According to DFT-HSE06, tetragonal Li₃I₂Cl (space group I4̄m2, #119) has a theoretical band gap of 5.48 eV.